Compound; Symmetry; System; Method; Result
L12 Pt3Al; -; -1% biaxial strain parallel to (111); optB88-vdW; "near-Fermi-level density of states (DOS, window half-width ≈ 0.2 eV) 0.701 states/eV per atom; mean magnitude of the group velocity on the Fermi surface 3.820 10⁵ m/s; strain-induced change in total energy 3.859 meV atom⁻¹; mean in-plane normal stress in the tension-positive convention -4.138 GPa"
dhcp palladium; P6_3/mmc; -; rSCAN; "near-Fermi-level density of states (DOS, window half-width ≈ 0.2 eV) 2.133 states/eV per atom; mean magnitude of the group velocity on the Fermi surface 2.366 10⁵ m/s"
Ag3SF2; Immm; -; r2SCAN; near-Fermi-level density of states (DOS, window half-width ≈ 0.2 eV) 0.296 states/eV per atom
Mn4HgGaC2; P-6m2; spin-paired calculation; r2SCAN; "near-Fermi-level density of states (DOS, window half-width ≈ 0.2 eV) 1.349 states/eV per atom; energy difference ΔE with respect to the ferromagnetically initialised state 750.0 meV per Mn atom"